DFT results

With DFT (r2SCAN), we obtain for ZnCdMg2Se4 (space group P-4m2, tetragonal) (-2% equibiaxial strain in (110)) a static ε_r of 8.1. With DFT (r2SCAN), we obtain for Al2CaTe4 (space group P4/nbm, tetragonal) (+1% (001) biaxial strain, out-of-plane dimension fixed) a static ε_r of 13.7. With DFT (PBEsol), we obtain for zinc-blende calcium telluride (at p = 1.5 GPa) a static ε_r of 6.3. With DFT (r2SCAN), we obtain for Ba2GeSe4 (space group Ama2, orthorhombic) (-2.4% (001) biaxial strain, out-of-plane dimension fixed) a static ε_r of 10.7. Calculations on Li2TlAlSe4 (space group I-4) with DFT (r2SCAN) yield a static ε_r of 9.7. With DFT (PBEsol), we obtain for AlCsS2 (space group C2/c, monoclinic) (+1.6% [010] uniaxial strain) a static ε_r of 8.1. Calculations on MgCdGe2P4 (space group I-4) with DFT (r2SCAN) yield a static ε_r of 11.8. Calculations on Zn2Mg2TeS3 (space group Cm, monoclinic) with DFT (PBEsol) (remark: doubtful) yield a static ε_r of 8.7. Calculations on Rb3CsN6I2 (space group P4, tetragonal) with DFT (PBEsol) yield a static ε_r of 6.8. Calculations on SrBaRbO6Br (space group R3m, rhombohedral) with r²SCAN+D3(BJ) yield a static ε_r of 9.5. Calculations on SnMgSeO6 (space group P312, trigonal) with r²SCAN+D3(BJ) yield a static ε_r of 10.7. With DFT (r2SCAN), we obtain for SnMg4SiO8 (space group I-4, tetragonal) a static ε_r of 8.7. With DFT (r2SCAN), we obtain for Na4K3RbS4 (space group I4mm, tetragonal) (sheared by +1.8% between the [100] and [001] axes) a static ε_r of 8.1. With DFT (PBEsol), we obtain for HgLi2SiS3Se (space group Cm, monoclinic) a static ε_r of 10.6. Calculations on GeSe2O6 (space group P21/c, monoclinic) (-1% equibiaxial strain in (100)) with DFT (PBEsol) yield a static ε_r of 8.5. With DFT (r2SCAN), we obtain for Li6TePo2 (space group Immm) a static ε_r of 8.7. Calculations on SrMg2S3 (space group P-3m1, trigonal) with DFT (LDA) yield a static ε_r of 14.3. Calculations on Ba2LuBiO6 (space group Fm-3m) with r²SCAN+D3(BJ) yield a static ε_r of 28.6. With r²SCAN+D4, we obtain for ordered Mg0.75Cd0.25S (space group P-43m, cubic) a static ε_r of 6.8. With DFT (PBEsol), we obtain for Al4GaAs2Sb3 (space group I-4m2, tetragonal) (remark: doubtful) a static ε_r of 14.6. With DFT (PBEsol), we obtain for CdBeGeS3O (space group P1, triclinic) (+1% equibiaxial strain in (010)) a static ε_r of 10.0. With DFT (PBEsol), we obtain for GaIrS (space group Pmn21, orthorhombic) (remark: doubtful) a static ε_r of 28.1. Calculations on In2LaNaCl6 (space group R3, rhombohedral) with DFT (PBEsol) yield a static ε_r of 14.2. With DFT (PBEsol), we obtain for SrCaNCl (space group R-3m) a static ε_r of 14.6.